Computed values

At the DFT-r2SCAN level, ZnSn2O10P2 (Fdd2, #43) shows a hole mass (along c) of 8.0 m_e, a hole mass (along a) of 13 m_e and a hole mass (along b) of 39 m_e. According to DFT-r2SCAN, Zn17ZrHf (R3m, #160) has a nearest neighbours (Zn–Zn) of 2.45 Å, a nearest neighbours (Hf–Zn) of 2.96 Å and a nearest neighbours (Zr–Zn) of 2.98 Å. According to DFT-r2SCAN, Al2GaZnSr (I4mm, #107) has a mean Bader charge (Sr) of 1.34 e, a mean Bader charge (Zn) of -1.22 e, a mean Bader charge (Ga) of -1.62 e and a mean Bader charge (Al) of 0.75 e. At the DFT-r2SCAN level, Hf5Zr5Sn6 (Amm2) shows a states at the Fermi level per eV per atom of its element (Hf 5d) of 0.70, a states at the Fermi level per eV per atom of its element (Zr 4d) of 0.66, a states at the Fermi level per eV per atom of its element (Sn 5s) of 0.006 and a states at the Fermi level per eV per atom of its element (Sn 5p) of 0.077.